Computed values

compound & case & method & remark & result \\
\hline
nitrogen substituting for oxygen in amorphous InGaZnO4 with a low density of 5.24 g/cm³ & first shell of the O site before the defect is introduced: Ga at 1.91 Å, Zn at 1.95 Å, In at 2.17 Å & HSE06 (relaxed in HSE06) & a learned potential made the glass; not checked against measurements, and a related check on crystals missed; one site in one model & Ec − ε(1+/0) 1.83 eV; Ec − ε(0/1-) 1.15 eV; ε(1+/1-) − Ev 1.24 eV; ε(1+/0) − Ev 0.90 eV; ε(0/1-) − Ev 1.58 eV \\
fluorine incorporated in place of oxygen in an amorphous oxide of In, Ga and Zn in the atomic ratio 2:1:2 & nearest neighbors of the original O atom: Zn (1.88 Å), Ga (2.07 Å), In (2.16 Å), In (2.34 Å) & r²SCAN & a learned potential made the glass; not checked against measurements; one site in one model; in a larger cell the conduction band may take its electrons & Ec − ε(1+/1-) -0.86 eV \\
substitutional F on the O site in amorphous In-Ga-O (In:Ga = 1:1) & in place of an O atom that was bonded to two Ga (1.98, 2.04 Å) and two In (2.16, 2.54 Å) & DD-PBE0 & a learned potential made the glass; not checked against measurements; one site in one model & Ec − ε(1+/1-) -0.43 eV \\
H interstitial in an amorphous In-Ga mixed oxide (In:Ga = 1:5 by moles of metal) & 180-atom cell, configuration 4 & HSE06 (relaxed in HSE06) & a learned potential made the glass; not checked against measurements; the RPA puts such levels lower in energy & thermodynamic transition level (+1/-1) below EC (most favorable site per charge state, only hydride configurations at q = -1) -0.23 eV; thermodynamic (+1/-1) level measured downwards from the conduction band minimum, with the site optimized separately for each charge state -0.15 eV \\
self-trapped holes (a peroxide at charge +2) in amorphous In-Ga-Zn oxide (In:Ga:Zn = 3:1:1) & on atoms within a few Å of an O site at the top of the valence band, originally bonded to Zn at 1.93 Å, In at 2.15 Å, In at 2.22 Å, In at 2.26 Å & DD-PBE0 & a learned potential made the glass; not checked against measurements, and a related check on crystals missed; one site in one model & Ec − ε(2+/0) 1.74 eV; ε(2+/0) − Ev 1.37 eV \\
interstitial oxygen in amorphous indium gallium zinc oxide (In:Ga:Zn = 3:2:1) & at a site where it rests at charge 0 as a peroxide ion, with O bonded to In at 2.15 Å, Zn at 2.17 Å, In at 2.55 Å, and O bonded to Ga at 1.88 Å, Zn at 2.19 Å & HISS & a learned potential made the glass; not checked against measurements, and a related check on crystals missed; a single hole may be bound too weakly; one site in one model & Ec − ε(0/1-) 0.90 eV; Ec − ε(1-/2-) 1.56 eV; ε(0/1-) − Ev 2.41 eV; ε(1-/2-) − Ev 1.75 eV \\
N on O's site in amorphous In-Ga-Zn oxide (In:Ga:Zn = 2:3:1) & at an O site originally bonded to Ga at 1.86 Å, Ga at 2.06 Å, In at 2.20 Å, In at 2.23 Å & r²SCAN & a learned potential made the glass; not checked against measurements, and a related check on crystals missed; a single hole may be bound too weakly; one site in one model & Ec − ε(1+/0) 0.79 eV; Ec − ε(0/1-) 1.16 eV; ε(1+/0) − Ev 0.91 eV; ε(0/1-) − Ev 0.54 eV \\
an interstitial O2 molecule in amorphous In-Ga-Zn oxide (In:Ga:Zn = 1:1:2) & at a site beside a void where it rests at charge 0 as a triplet O2 molecule, with O bonded to no metal, and O bonded to Zn at 2.36 Å, Zn at 2.44 Å & HISS & a learned potential made the glass; not checked against measurements, and a related check on crystals missed; one site in one model & Ec − ε(0/2-) 1.16 eV; Ec − ε(0/1-) 1.18 eV; Ec − ε(1-/2-) 1.14 eV \\